A (001)-oriented surface of α-molybdenum disilicide (I4/mmm, tetragonal) (3.9 Å thick film) was studied in DFT (PBE) (remark: doubtful: it includes the strain energy of another functional's geometry), where its surface energy equals 2.28 J m⁻². A (100)-oriented surface of Ti₂CSi (Pmn2₁, orthorhombic) (6.0 Å thick film) was studied in r2SCAN+rVV10 (remark: doubtful: it includes the strain energy of another functional's geometry), where its surface energy equals 2.29 J m⁻². Within SevenNet-0 (machine-learned potential), a (110)-oriented surface of Y₂Sc₂InN₅ (I4/mmm, tetragonal) (9.5 Å thick film) is found to have a surface energy of 0.82 J m⁻². A (001)-oriented surface of SrPtIn₂ (Cmcm, orthorhombic) (7.9 Å thick film) was studied in MACE-MPA-0 (machine-learned potential), where its surface energy equals 0.72 J m⁻². In the lab, the (110) surface of InP (F-43m) shows a surface energy of 0.86 J/m² ((110) face, fracture surface energy). The (110) surface of zinc-blende InP (F-43m) (8.4 Å film) was studied in DFT (PBEsol), where its surface energy equals 0.69 J m⁻². The (100) surface of Ni2Ge (Pnma) (5.2 Å film) was studied in DFT (PBE), where its surface energy equals 1.18 J m⁻². A (112̄0)-oriented surface of NbSi₂C₃ (P3m1, trigonal) (4.7 Å thick film) was studied in DFT (PBEsol), where its surface energy equals 2.26 J m⁻². A (110)-oriented surface of MgCdSe₂ (I4̄2d, tetragonal) (4.2 Å thick film) was studied in PBE+D3(BJ) (remark: doubtful: it includes the strain energy of another functional's geometry), where its surface energy equals 0.52 J m⁻². Within PET-OMat-S (machine-learned potential), a (112̄0)-oriented surface of Sc₂Al (P6₃/mmc, hexagonal) (9.8 Å thick film) is found to have a surface energy of 1.20 J m⁻². Within PET-OMat-S+D3(BJ) (machine-learned potential), the (001) surface of rock-salt NaF (Fm-3m) (11.4 Å film) is found to have a surface energy of 0.52 J m⁻². Within DFT (PBEsol), a (100)-oriented surface of Ga₂AlSb₃ (Imm2, orthorhombic) (6.5 Å thick film) is found to have a surface energy of 0.61 J m⁻². A (101)-oriented surface of iron(II) oxide (P4₂/mmc, tetragonal) (4.8 Å thick film) was studied in SevenNet-l3i5 (machine-learned potential) (remark: not the ground state), where its surface energy equals 0.67 J m⁻².